Calculated properties

| compound | case | functional | remark | result |
|---|---|---|---|---|
| non-crystalline Al2O3 with 7.2 surface OH groups per square nanometer | tetrakis(tert-butoxo)hafnium adsorbed, supercell area of 2.22 nm² | transition-state theory on rev-vdW-DF2//r2SCAN+rVV10 | not checked against measurements; includes a surface proton's move; one patch of a glass that a learned potential made; the slab has a lower form | Arrhenius activation energy of molecular desorption (250 °C) 1.62 eV; log10 of the rate constant of molecular desorption in s⁻¹ (150 °C) 5.6; log10 of the rate constant of molecular desorption in s⁻¹ (250 °C) 9.3; log10 of the rate constant of molecular desorption in s⁻¹ (350 °C) 11.8 |
| non-crystalline SiO2 with 4.1 surface OH groups per square nanometer | 2,2,6,6-tetramethyl-3,5-heptanedione (enol) adsorbed, supercell area of 1.45 nm² | transition-state theory on rev-vdW-DF2//r2SCAN+rVV10 | not checked against measurements; one patch of a glass that a learned potential made; the slab has a lower form | Arrhenius activation energy of molecular desorption (250 °C) 1.03 eV; log10 of the rate constant of molecular desorption in s⁻¹ (150 °C) 6.2; log10 of the rate constant of molecular desorption in s⁻¹ (250 °C) 8.6; log10 of the rate constant of molecular desorption in s⁻¹ (350 °C) 10.2; log10 of the rate constant of molecular desorption in s⁻¹ (450 °C) 11.3 |